First-principles data

Calculations on AlH3 adsorbed on Al-terminated D023-ZrAl3(110) with rev-vdW-DF2 yield a shortest bond from adsorbate Al to surface Al of 2.65 Å, a closest Al(ads)–Zr(surf) contact of 2.92 Å, a closest H(ads)–Al(surf) contact of 1.74 Å and a d_max(Al-H) within the adsorbate of 1.80 Å.
Calculations on AlCl2F adsorbed on the Al-terminated Ni2Al3(10-11) surface with rev-vdW-DF2 yield a shortest bond from adsorbate Al to surface Al of 2.52 Å, a closest Cl(ads)–Al(surf) contact of 2.39 Å, a closest F(ads)–Al(surf) contact of 1.88 Å, a d_max(Al-Cl) within the adsorbate of 2.35 Å and a r(Al–F) within the adsorbate of 1.86 Å.